Formula & Symmetry & Case & Method & Volume [Å³/atom] \\
\hline
W2Mo4AlGa & P-1 & P-1-type ordering & PBEsol & 15.0 \\
ZrPt2S6 & C2/m & -1.5% strain applied along the [010] axis & rev-vdW-DF2 & 19.7 \\